compound; symmetry; theory; remark; directional harmonic mean hole mass ⟨1/m_h*⟩⁻¹ [m_0]
PbLaCsF6; P321, #150; PBEsol; doubtful; 3.890